Simulation summary

Compound, Symmetry, System, Method, Remark, Result
BaAlGeF, P4/nmm, "(101) surface, 3.9 Å film", r²SCAN+SOC, -, electron affinity 2.36 eV
BiSe4Te, P2/m, -, r²SCAN, -, density of states within about 0.2 eV of the Fermi level 0.507 states/eV per atom
CuMgPt2Ti2Zn2, P-4m2, "neutral Pt-site vacancy (8-fold site), 32-atom simulation cell", r²SCAN, -, mean outward shift of the defect site's first shell of neighbours -0.106 Å; largest shift of a host atom 0.120 Å
TaNb3C2N2, P-6m2, -, vdW-DF-cx, -, density of states within about 0.4 eV of the Fermi level 0.391 states/eV per atom
Fe4NiPd3, I4/mmm, -, HSE06, -, magnetic moment 1.81 μB/atom
CuRh2W, I4/mmm, "(1 0 0)-oriented surface, 9.6-Å-thick slab", PBEsol, -, density of states within about 0.2 eV of the Fermi level 0.881 states/eV per atom
hcp Ni, P63/mmc, "Sn substituting for Ni, 1 in 36", PBEsol, doubtful, net spin moment of the cell 20.05 μB
AlCuIrTi, F-43m, "Ni at the Ir position, 1/8 substitution", HSE06, -, density of states within about 0.4 eV of the Fermi level 0.519 states/eV per atom
Ge2PdY, P21/m, -, optPBE-vdW, -, density of states within about 0.2 eV of the Fermi level 0.349 states/eV per atom
Cu2GeS3 (copper germanium sulfide), Cm, "Pd at the Ge position, 1/5 substitution", HSE06, -, density of states within about 0.4 eV of the Fermi level 0.149 states/eV per atom
Cu3In, Immm, -, PET-OMat-S (machine-learned potential), -, volume 14.2 Å³/atom
PPt6Y2, R-3m, "(0001)-oriented surface, 11.3-Å-thick slab", N12, -, work function 4.43 eV
As3W2, C2/m, "Zn at the W position (8-fold site), 1/12 substitution", vdW-DF2, -, density of states within about 0.4 eV of the Fermi level 0.415 states/eV per atom
Ag6Ca2Zn, P-3m1, "Cu at the Ag position, 1/18 substitution", OFR2, -, density of states within about 0.4 eV of the Fermi level 0.368 states/eV per atom
Bi2PtSe, R-3m, "(11-20)-oriented surface, 7.9-Å-thick slab", r²SCAN, -, work function 4.33 eV
AlInPd3Pt3, C2/m, -, r²SCAN, -, density 14.14 g/cm³; mean distance to the nearest neighbour 2.778 Å; lattice constant a 7.882 Å; lattice constant b 7.897 Å; lattice constant c 5.556 Å; β of the conventional cell 134.7 °